Calculated properties

When Ir growth on Ir(111) by thermal ALD with sequential exposures to Ir(hexafluoroacetylacetonate)(CO)₂ and B₂H₆ (doses: 10 Pa for 2 s then 100 Pa for 10 s, with 5 s purges, hfac: hexafluoroacetylacetonate) is calculated with a mean-field microkinetic model on optB88-vdW//rev-vdW-DF2 (worse than guessing on published processes) (remark: this model missed its lab check; the model has no sink for the precursor's carbon, so any that stays limits growth; saturation is unsure, as dense layers rebuild the surface; no growth of Ir, with solid B favoured; that may be false, as this functional puts deposition too far uphill), the net Ir growth per cycle (400 °C) is 0.00 atoms/nm².